PbScO₂F (Cmcm, #63) was studied in HSE06, where its calculated smallest direct gap equals 3.88 eV.
Within HSE06, CdFe2F6 (C2/c) is found to have a calculated smallest direct gap of 2.76 eV.
Ba₂SrTeO₆ (C2/m, #12) was studied in r2SCAN, where its calculated smallest direct gap equals 4.33 eV.
Li₂MnGeO₄ (Pmn2₁, #31) was studied in HSE06, where its calculated smallest direct gap equals 3.95 eV.
Within PBE, Lu₃GaO₆ (P2₁/c, #14) is found to have a calculated smallest direct gap of 4.03 eV.
Within HSE06, BaSc₂S₄ (Cmcm, #63) is found to have a calculated smallest direct gap of 2.10 eV.
AgTeI (P4₁22, #91) was studied in HSE06, where its calculated smallest direct gap equals 1.45 eV.
P2BrCl7 (Cm) was studied in r²SCAN+D4, where its calculated smallest direct gap equals 2.66 eV.
Within r²SCAN+D4, CH₃SBr (P2₁, #4) is found to have a calculated smallest direct gap of 2.14 eV.
Bi₂O₃ (Fd-3m, #227) was studied in HSE06, where its calculated smallest direct gap equals 4.22 eV. As measured, Bi2O3 (β, tetragonal, P-421c) has a band gap of 2.58 eV.
CaSiB₂O₆ (P1, #1) was studied in HSE06, where its calculated smallest direct gap equals 7.20 eV.
NaCrSe (P4/nmm, #129) was studied in HSE06, where its calculated smallest direct gap equals 0.25 eV.
Within HSE06, K₂CuGaP₂ (P4₂/m, #84) is found to have a calculated smallest direct gap of 2.25 eV and a crystal density of 2.94 g/cm^3.
I₃Cl (P-1, #2) was studied in HSE06, where its calculated smallest direct gap equals 1.93 eV.
TlInBr₂ (R-3m, #166) was studied in HSE06, where its calculated smallest direct gap equals 2.26 eV.
Pb2OI2 (Ibam) was studied in HSE06, where its calculated smallest direct gap equals 2.99 eV.